First-principles data

We ran TASK on an O vacancy with added H near the interface of amorphous SiO2 on amorphous InGaZnO4 (model 2) (5.7 Å into the amorphous SiO2 from interface 1) (remark: one site in one model; the passivant doesn't stay bonded at the defect; its depth differs with its charge; the same calculation in HSE06 missed its lab check) and found that its thermodynamic transition level ε(+3/+1) relative to the valence band maximum of amorphous InGaZnO4 is 1.28 eV.

We ran r²SCAN+rVV10 on HfCl4 adsorbed on clean (0001) surface of ruthenium (1.01 nm² surface unit cell) and found that its change in the cell's dipole moment on adsorption (positive if its positive end points outward) is -0.11 e Å, its adsorbate-induced work function shift is 0.16 eV, its ZPE correction to E_ads is 0.02 eV and its entropy change upon adsorption within the harmonic approximation, T = 250 °C, p = 1 bar is -177 J/(mol K).

We ran PBEsol ΔSCF on r²SCAN geometries on a W atom (bonded to 1 O at 2.09 Å and 10 W at 2.73 to 3.23 Å; bonded to the added O; 3.1 Å into the electrode from the electrode's outer plane that the polarization points towards) at interstitial O (3.0 Å into the electrode from the electrode's outer plane that the polarization points towards) in a stack of W(001)/Hf0.5Zr0.5O2 (orthorhombic)/W(001) + 6.0 O/nm² (remark: atoms' shifts narrowly missed their lab check; one small model of the interface; the stack has a lower, rebuilt form) and found that its defect-induced shift in the W 4f binding energy of the same atom is 0.28 eV, its initial-state contribution to the W 4f core-level shift relative to the same atom without the defect is 0.38 eV and its ΔE_B^final(W 4f), screening term only, vs. the same atom without the defect is -0.10 eV.

We ran transition-state theory on r²SCAN+rVV10 on the reaction O-H* + MoO2Br2 → O-MoO2Br* + HBr on amorphous HfO2 surface with an OH density of 6.7 nm⁻² (10 Pa gas pressure, 1.19 nm² cell) (remark: this method missed its lab check on sticking probabilities; one patch of a glass that a learned potential made; with estimated vibrations) and found that its Arrhenius E_a of the reaction from the adsorbed state at 250 °C is 0.84 eV, its log10(A / s⁻¹) for the reaction from the adsorbed state at 250 °C is 13.1, its lg(k/s⁻¹) for the reaction starting from the adsorbed state, 250 °C is 5.0, its log10 of the backward rate constant (s⁻¹) at 250 °C is 9.4 and its log10 γ (γ = reaction probability per collision) at 250 °C is 0.0.

When Ga(NEt2)3 adsorbed on bare Cu(111) (not dissociated, surface concentration 0.67E14 cm-2) is calculated with r²SCAN+rVV10, the closest bonding distance of adsorbate Ga to surface Cu is 2.49 Å, the closest bonding distance of adsorbate N to surface Cu is 2.12 Å, the largest change in gallium-nitrogen bond length on adsorption is 0.168 Å, the largest change in carbon-nitrogen bond length on adsorption is 0.031 Å and the largest change in carbon-hydrogen bond length on adsorption is -0.013 Å.

When substitutional copper on the molybdenum site in Mo2N (I41/amd) (chemical potentials bounded by the elemental phases or spontaneous vacancy formation, competing compounds not considered) is calculated with PBEsol on r²SCAN geometries (remark: not checked against measurements; the host's order may not be its lowest; the perfect host can distort, which makes this less sure; may not be converged with the cell's size), the Cu impurity formation energy in the Mo-rich limit, referenced to bulk Cu is 0.46 eV and the Cu impurity formation energy in the N-rich limit, referenced to bulk Cu is 0.17 eV.

We ran r²SCAN on P replacing Al at the coincidence heterointerface of RuAl(110) and the Si-terminated (111) face of 3C-SiC (most compressed Al site, solute density 1/1.64 nm⁻², coincidence cell 13:20, twist 16.1°, ε(SiC) = 0.8%, -1.3%) (remark: not checked against measurements; an idealized interface, with no sites tried inside the SiC; the host has moments that may be an artifact) and found that its E_seg relative to a substitutional site in bulk RuAl (negative if bound) is 0.02 eV.

When an In atom (neighbours O at 2.12, 2.18, 2.24, 2.26 and 2.30 Å; H at 1.85 Å; nearest metal In at 3.09 Å; 1.85 Å from the defect) at an O vacancy holding one H (charge +1; as H on metal; the missing O was bonded to 3 In; nearest metals In at 2.1 Å, In at 2.3 Å, In at 2.6 Å, In at 2.9 Å and In at 3.3 Å) in a-In–Ga–Zn–O with cation ratio In:Ga:Zn = 5:1:6 is calculated with HSE06 ΔSCF on r²SCAN geometries (remark: not checked against measurements; a learned potential made the glass; without the cell's charged background, about 0.2 eV higher per unit of positive charge), the E_B(In 3d) − ⟨E_B(In 3d, defect-free film)⟩ is 0.13 eV.

We ran r²SCAN ΔSCF on r²SCAN+rVV10 geometries on a W atom (bonded to 6 F, and to Mo of the surface) of intact adsorbed WF6 on pristine molybdenum (110) substrate (adsorbate coverage of 0.89 per nm²) (remark: its lab check passed, but had no case like this; partly dissociated, with a bond stretched by over 18%; its calibration, in a metal, may not carry over; at best metastable, as a reacted form is lower; less sure for a transition metal in a compound) and found that its W 4f7/2 binding energy (referenced to the Fermi level, calibrated to one measured line) is 33.51 eV.

When an arsenic–carbon defect pair (As_Si–C_O) in α-quartz SiO2 (P3221) (charge -1, atom: C with 1 O at 1.44 Å, 1 Si at 1.77 Å and 1 As at 1.79 Å, part of the defect) is calculated with r²SCAN ΔSCF (remark: such values missed their lab check), the C 1s XPS chemical shift vs. C on the Si site (q = 0) is -9.74 eV, the initial-state term of ΔE_B(C 1s) (reference: C on the Si site, defect charge 0) is -8.34 eV and the final-state contribution to the C 1s core-level shift relative to C on the Si site in charge state 0 is -1.40 eV.

When an O atom (bonded to 4 In; 2.63 Å from the defect) at an O vacancy (charge +2; the missing O was bonded to 4 In; nearest metals In at 2.3 Å, In at 2.4 Å, In at 2.4 Å, In at 2.8 Å and In at 3.4 Å) in a-In–Ga–Zn–O with cation ratio In:Ga:Zn = 10:1:1 is calculated with HSE06 on r²SCAN geometries (remark: such values missed their lab check; a learned potential made the glass), the C_Q (e²qQ/h) of ¹⁷O is 3.80 MHz.

We ran r²SCAN+rVV10 on wurtzite Al0.67Sc0.33N with B on 8.33% of the cation sites ((0001) film at 0% biaxial strain, one quasi-random Al28Sc16B4N48 cell) and found that its density ρ is 3.378 g/cc, its effective polar phonon frequency perpendicular to the c axis is 605 cm-1 and its effective polar phonon frequency along the c axis is 420 cm-1.

We ran PBE0-D3(BJ)//ωB97X-D3(BJ) on the gas-phase dissociative ionization e⁻ + SbEt2 → SbEt + C2H5⁺ + 2 e⁻ (remark: not checked against measurements) and found that its thermodynamic threshold (T = 0 K) is 10.24 eV.

When BCl3 on hydroxyl-covered wurtzite ZnO (10-10) with μ1-OH, bridging OH and H2O densities of 3.0, 3.0 and 3.0 nm⁻², respectively (not dissociated, surface concentration 0.75E14 cm-2) is calculated with HSE06-D3//r²SCAN+rVV10 (remark: not checked against measurements; at best metastable, as a reacted form is lower in r2SCAN+rVV10; a bond of the surface opens), the energy of adsorption, negative when adsorption is favorable is -1.98 eV.

We ran HSE06 on Sb on Al's site in α-Al2O3 (R-3c) (charge -1, spin 1/2, about C3 symmetry, nucleus: Al with 6 O at 1.80 to 1.99 Å, 3.94 Å from the atom with the most spin, mean of 3 alike) (remark: the isotropic part lacks core polarization) and found that its isotropic component of the aluminum-27 hyperfine interaction is 3.53 MHz and its ²⁷Al anisotropic hyperfine constant b (A∥ = a + 2b) is 0.48 MHz.

We ran r²SCAN with half a core hole on an O atom (neighbours In at 1.97 Å (which has 5 O), In at 2.08 Å (6 O), In at 2.12 Å (6 O); 3.8 Å from the defect) at an O vacancy (charge +2; the missing O was bonded to 3 In and 1 Zn; nearest metals In at 2.1 Å, Zn at 2.5 Å, In at 2.6 Å, In at 2.6 Å and In at 3.5 Å) in amorphous In-Zn oxide (In:Zn = 1:1) (remark: such values missed their lab check; a learned potential made the glass; includes a lasting rearrangement of the glass) and found that its O K-edge absorption onset shift relative to the same atom without the defect is -0.28 eV and its defect-induced shift of the same atom's O K-edge absorption centroid is 0.44 eV.

When AlH3(NMe3) adsorbed on bare RuAl(110) (not dissociated, surface concentration 1.00E14 cm-2) is calculated with r²SCAN+rVV10 (remark: partly dissociated, with a bond stretched by over 18%), the Bader net charge on the adsorbed molecule or its fragments is 0.60 e and the ΔWF on adsorption is -1.33 eV.

When gaseous AlH2(SiMe3) (name: dihydrido(trimethylsilyl)aluminium) is calculated with ωB97X-D3(BJ), the zero-point vibrational energy is 3.397 eV.

We ran r²SCAN+rVV10 on the reaction Si-O + H2O → Si-OH + H-O of one molecule with one Si-O bond in a-Y2Si2O7 (one reaction site chosen for a low transition state: 1.62 Å bond, attacked Si 4-fold coordinated by O, leaving O linked to 1 Si and 2 Y, making angles of 94° and 126° with the bond) (remark: this method missed its lab check on reaction energies; a learned potential made the glass; other bonds change too; the search is unsure in glasses with a metal; the attacked bond doesn't fully break) and found that its Gibbs free energy of reaction at 25 °C with each gas at 1 bar is 0.72 eV, its Gibbs free energy of reaction at 400 °C with each gas at 1 bar is 1.36 eV and its Gibbs free energy of reaction at 900 °C with each gas at 1 bar is 2.19 eV.

We ran PBEsol on r²SCAN+rVV10 geometries on Ta_Al at the 180° (21-30) domain wall in wurtzite AlN (kinked IDB*, kink spacing 2½ cells, migrating by kink motion, charge state +2, one defect per 82 Å² of wall) (remark: not checked against measurements; uncorrected for its images' field, which can attract the wall) and found that its trapping energy of the defect at the domain wall, positive if attractive is 0.107 eV and its energy difference between the two domains (absolute value) is 0.000 eV.

We ran B2GP-PLYP-D3(BJ)//ωB97X-D3(BJ) on the gas-phase dissociative ionization e⁻ + RhCl4 → RhCl3 + Cl⁺ + 2 e⁻ (remark: not checked against measurements; a ground state's spin is unsure) and found that its thermodynamic threshold (T = 0 K) is 14.93 eV.

We ran r²SCAN on a Si vacancy with added 4 H near the interface of SiO2 on Si(001) (model 3) (3.4 Å deep in Si, measured from interface 1) (remark: one site in one model; a nearby site is lower; a lower state of another sort isn't counted; includes a wider rearrangement of the stack; not checked against measurements) and found that its binding energy (positive if bound) relative to 4 separate atoms of interstitial H 8.3 Å into the Si (Fermi level at the VBM of Si) is 7.03 eV and its binding energy (positive if bound) relative to 4 separate atoms of interstitial H 8.3 Å into the Si (Fermi level at mid-gap of Si) is 8.54 eV.

We ran transition-state theory with Eckart tunneling on PW6B95-D3(BJ)//ωB97X-D3(BJ) on the gas-phase protolysis TiCpCl3 + HCOOH → Ti(HCOO)CpCl2 + HCl (remark: the same calculation in ωB97M-V missed its lab check on rates) and found that its common logarithm of the high-pressure limiting rate coefficient in cm³ molecule⁻¹ s⁻¹ at 100 °C is -19.9, its common logarithm of the high-pressure limiting rate coefficient in cm³ molecule⁻¹ s⁻¹ at 200 °C is -19.0, its common logarithm of the high-pressure limiting rate coefficient in cm³ molecule⁻¹ s⁻¹ at 300 °C is -18.5 and its common logarithm of the high-pressure limiting rate coefficient in cm³ molecule⁻¹ s⁻¹ at 400 °C is -18.0.

When the reaction Ir(C2H4)(Cp)* → Ir(C2H4)* + (Cp)* on Ir(111) is calculated with harmonic transition-state theory on rev-vdW-DF2 (remark: this method missed its lab check on barriers; the barrier may be far too high, as the path may not begin at the reactant's lowest pose; DFT didn't follow the whole path), the base-10 logarithm of the forward reaction rate constant in s⁻¹ at 200 °C is 5.0, the base-10 logarithm of the forward reaction rate constant in s⁻¹ at 300 °C is 6.3, the base-10 logarithm of the forward reaction rate constant in s⁻¹ at 400 °C is 7.3 and the log10 of the site-normalized backward rate constant in s⁻¹ at unit coverages, 300 °C is 2.5.